PET-MAD-S 1.6 (machine-learned potential) predicts that HfNbTi2Si4 (hafnium niobium titanium silicide) (Pmmm, #47) has a wavenumber of the lowest-lying optical phonon at the Brillouin zone centre (negative if imaginary) of -99.03 cm⁻¹.

r²SCAN gives GaAlIn2P3As (Pmm2, #25) (pressurized to 1 GPa) a wavenumber of the lowest-lying optical phonon at the Brillouin zone centre (negative if imaginary) of 67.41 cm⁻¹, a ⟨ε_∞⟩ of 9.280 and a long-wavelength index of refraction (isotropic average) of 3.046.

SevenNet-0 (machine-learned potential) gives LiNaP2F12 (R-3m, #166) a wavenumber of the lowest-lying optical phonon at the Brillouin zone centre (negative if imaginary) of -43.50 cm⁻¹.

GGA-PBE predicts that TiAl (titanium monoaluminide) (P-6m2, #187) (under biaxial strain of +0.8% in the (11-20) plane) has a wavenumber of the lowest-lying optical phonon at the Brillouin zone centre (negative if imaginary) of 169.4 cm⁻¹.

GGA-PBEsol predicts that ordered Mg0.5Zn0.5O (Cm, #8) (pressurized to 3 GPa) has a wavenumber of the lowest-lying optical phonon at the Brillouin zone centre (negative if imaginary) of 104.3 cm⁻¹.

SevenNet-l3i5 (machine-learned potential) predicts that AlNbO4 (aluminium niobate) (P-4m2, #115) has a wavenumber of the lowest-lying optical phonon at the Brillouin zone centre (negative if imaginary) of -58.48 cm⁻¹.

GGA-PBEsol gives NiAs-type nickel bismuthide (-1% uniaxial strain parallel to [0001]) a wavenumber of the lowest-lying optical phonon at the Brillouin zone centre (negative if imaginary) of 96.68 cm⁻¹.

PET-MAD-S 1.6 (machine-learned potential) predicts that GaAl2As3 (I-4m2) has a wavenumber of the lowest-lying optical phonon at the Brillouin zone centre (negative if imaginary) of 85.88 cm⁻¹.

PET-OMat-S (machine-learned potential) gives AlLaFe2O6 (aluminum lanthanum iron oxide) (R3, #146) a wavenumber of the lowest-lying optical phonon at the Brillouin zone centre (negative if imaginary) of 101.3 cm⁻¹.

GGA-PBE gives a nanosheet of HfTe2 (hafnium(IV) telluride) (biaxial in-plane strain ε = +3%) a wavenumber of the lowest-lying optical phonon at the Brillouin zone centre (negative if imaginary) of 76.76 cm⁻¹.

GGA-PBEsol gives ordered Ge0.75Si0.25 (R3m, #160) ([0001]–[11-20] shear strain: +1.2%) a wavenumber of the lowest-lying optical phonon at the Brillouin zone centre (negative if imaginary) of 64.56 cm⁻¹.

AM05 predicts that α-rhombohedral elemental boron (+1.5% uniaxial strain parallel to [1-100]) has a wavenumber of the lowest-lying optical phonon at the Brillouin zone centre (negative if imaginary) of 485.0 cm⁻¹.

LDA predicts that ordered GaTe0.5Se0.5 (P-6m2, #187) (under biaxial strain of +2.4% in the (0001) plane) has a wavenumber of the lowest-lying optical phonon at the Brillouin zone centre (negative if imaginary) of 19.05 cm⁻¹.

GGA-PBEsol predicts that AlN (aluminium nitride) (Fm-3m, #225) (under biaxial strain of -3% in the (001) plane) has a wavenumber of the lowest-lying optical phonon at the Brillouin zone centre (negative if imaginary) of 368.5 cm⁻¹.

RPBE gives MgCdS2 (R3m) (-2% biaxial strain in the (0001) plane) a wavenumber of the lowest-lying optical phonon at the Brillouin zone centre (negative if imaginary) of 66.96 cm⁻¹.

PET-OMat-S (machine-learned potential) gives the Ti-V-Mn-Ni compound TiVMnNi (P4mm, #99) a wavenumber of the lowest-lying optical phonon at the Brillouin zone centre (negative if imaginary) of 148.4 cm⁻¹.